DFT results

Co2PtCu2 (P4/mmm)
functional: r2SCAN+DMFT at 600 K with a fixed double counting
magnetic-ion character at the poorer band edge in DMFT, set to 0 if gapless or if a wide band determines the gap: 0.00 %

TlTcO3 (No. 221)
functional: PBEsol+DMFT at 600 K
magnetic-ion character at the poorer band edge in DMFT, set to 0 if gapless or if a wide band determines the gap: 0.00 %

BaCo3N2 (No. 164), double counting: fixed, bands: pbesol, kelvin: 600
functional: PBEsol+DMFT at 600 K with a fixed double counting
magnetic-ion character at the poorer band edge in DMFT, set to 0 if gapless or if a wide band determines the gap: 0.00 %

Ti6Nb3Mn12AlSn2 (No. 164), double counting: fixed, bands: r2scan, kelvin: 600
functional: r2SCAN+DMFT at 600 K with a fixed double counting
magnetic-ion character at the poorer band edge in DMFT, set to 0 if gapless or if a wide band determines the gap: 0.00 %

Pt2NiIn (No. 123), u: 5.0, double counting: fixed, kelvin: 600
functional: PBEsol+DMFT at 600 K with U = 5 eV and a fixed double counting
magnetic-ion character at the poorer band edge in DMFT, set to 0 if gapless or if a wide band determines the gap: 0.00 %

FePt (No. 74), double counting: fixed, kelvin: 600
functional: r2SCAN+DMFT at 600 K with a fixed double counting
magnetic-ion character at the poorer band edge in DMFT, set to 0 if gapless or if a wide band determines the gap: 0.00 %

KBa5Ni6O18 (No. 189), double counting: following, bands: r2scan, kelvin: 600
functional: r2SCAN+DMFT at 600 K
magnetic-ion character at the poorer band edge in DMFT, set to 0 if gapless or if a wide band determines the gap: 0.00 %

LiNiMnO4 (Imma), double counting: following, bands: pbesol, kelvin: 600
functional: PBEsol+DMFT at 600 K
magnetic-ion character at the poorer band edge in DMFT, set to 0 if gapless or if a wide band determines the gap: 0.00 %

Nb6Fe7Al16 (No. 225), double counting: fixed, bands: pbesol, kelvin: 600
functional: PBEsol+DMFT at 600 K with a fixed double counting
magnetic-ion character at the poorer band edge in DMFT, set to 0 if gapless or if a wide band determines the gap: 0.00 %

Ti8Co2CuC8 (No. 139), double counting: fixed, bands: r2scan, kelvin: 600
functional: r2SCAN+DMFT at 600 K with a fixed double counting
magnetic-ion character at the poorer band edge in DMFT, set to 0 if gapless or if a wide band determines the gap: 0.00 %

Zr2Nb4Mn7 (No. 166), double counting: fixed, bands: pbesol, kelvin: 600
functional: PBEsol+DMFT at 600 K with a fixed double counting
magnetic-ion character at the poorer band edge in DMFT, set to 0 if gapless or if a wide band determines the gap: 0.00 %

TiMnAs (No. 189), double counting: fixed, bands: r2scan, kelvin: 600
functional: r2SCAN+DMFT at 600 K with a fixed double counting
magnetic-ion character at the poorer band edge in DMFT, set to 0 if gapless or if a wide band determines the gap: 0.00 %